Simulation summary

1. MoN₃TaW (space group R3, #146): PET-MAD-S 1.6 (machine-learned potential) (remark: without LO-TO splitting) highest optical phonon frequency at Γ 504 cm⁻¹